Computed values

According to DFT (r2SCAN), KAu5 [P6/mmm] has a L* of 78, a CIELAB a* of -5, a CIELAB b* of 4 and a chroma (C*ab) of 7. At the r2SCAN+U level, K3Cu2CrCl9 [P-3m1] shows a magnetic moment of 0.3 μ_B/atom. According to DFT (r2SCAN), SrMgZnSn2 [I-4m2] has an E_f of -0.4 eV per atom. According to DFT (r2SCAN), Sc4CoPt2Zn [R-3m] has a Fermi-level density of states g(EF) in the presence of SOC of 0.39 per eV per atom and a binding energy per atom relative to free atoms (SOC included) of 4.92 eV per atom. At the r2SCAN+rVV10 level, auric chloride [P2_1/c] shows an energy spacing of the two uppermost valence bands of 0.00 eV. At the hybrid DFT (HSE06) level, AgMnTe2 [P21/m] shows a theoretical energy band gap of 0.0 eV. At the DFT (r2SCAN) level, PtCuAl [Fdd2] shows a magnitude of the Al quadrupole coupling constant of 4.54 MHz and a highest nuclear quadrupole resonance frequency of aluminum of 1.22 MHz. At the DFT (r2SCAN) level, calcium metastannate [Imma] shows an energy spacing of the two uppermost valence bands of 0.12 eV. At the DFT (r2SCAN) level, Y5Ag [P4/mmm] shows a reflectivity (450 nm) of 49 %, a reflectivity (550 nm) of 50 %, a reflectivity (633 nm) of 49 % and a reflectivity (650 nm) of 50 %. At the hybrid DFT (HSE06) level, C8H16BrCoN4O5 [P2_1/m] shows a theoretical minimum direct band gap of 3.17 eV and a bandgap calculated with spin–orbit coupling (SOC) of 3.12 eV. According to r2SCAN+rVV10 shifted to the HSE06 gap, K2MgHf2Se6 [C2/m] has a n(589 nm, E ⊥ ab) of 2.45, a refractive index na at 589 nm of 2.86 and a refractive index along the b axis at 589 nm of 2.88. At the r2SCAN+rVV10 level, CsSrGaSe3 [Cmcm] shows an E_f of -1.5 eV per atom.